Calculated properties

Q: What does HSE12s give for CsNa2As (R3m)?
A: The calculated direct gap Eg,dir is 0.511 eV.